First-principles data

Task: estimate the r2SCAN on HSE06 geometries result for a Si–Mg defect pair (Si(C)–Mg(Si)) in 4H-SiC [P6_3mc, No. 186] (4H polytype, charge +3, spin 1/2, on the quasi-cubic site of C and the quasi-cubic site of Si, about Cs symmetry, nucleus: Si with 3 C at 1.86 to 1.89 Å, 3.25 Å from the atom with the most spin).
Answer: site spin magnetisation (Voronoi-cell integration) -0.029 electrons

Q: What does r2SCAN on HSE06 geometries give for a Zr–Ti defect pair (Zr(Hf)–Ti(Hf)) in o-HfO2 [Pca2_1, No. 29] (charge +1, spin 1/2, about C1 symmetry, nucleus: Zr with 7 O at 2.01 to 2.51 Å, part of the defect, 4.68 Å from the atom with the most spin) (remark: a lower, rearranged state exists; the electron may be partly the host's own)?
A: The site spin magnetisation (Voronoi-cell integration) is 0.000 electrons.